HSE06+D3(BJ) run on BiSb₃S₄F₄ (Pm) (remark: doubtful: the cell and its end members may not have kept one structure) finished: energy of mixing from BiSF and SbSF in the Pnma structure = 3.372 meV/atom
r2SCAN+D3(BJ) run on Bi₃SbS₄F₄ (Pm) (remark: doubtful: the cell and its end members may not have kept one structure) finished: energy of mixing from BiSF and SbSF in the Pnma structure = 1.157 meV/atom